{"compound": "beta-rubidium silanide", "method": "r2SCAN", "hole effective mass at 21° from the normal to the bc plane [m_e]": 0.68, "hole effective mass along [010] [m_e]": 1.4, "hole mass mh at 8 degrees from [10−1] [m_e]": 3.0}
{"compound": "Ti5RuZn4", "space_group": "P4/mmm, No. 123", "method": "r2SCAN", "total magnetic moment per atom [μB per atom]": 0.0}
{"compound": "La2Ni4AuSn3", "space_group": "P-4m2", "method": "r2SCAN", "Bader partial charge averaged over La sites [e]": 1.58, "Bader partial charge averaged over Ni sites [e]": -0.46, "Bader partial charge averaged over Au sites [e]": -0.81, "Bader partial charge averaged over Sn sites [e]": -0.17}
{"compound": "Ni5CrO4(BO3)2", "space_group": "Pmc21, No. 26", "method": "r2SCAN+U", "cell volume per atom [Å³ per atom]": 9}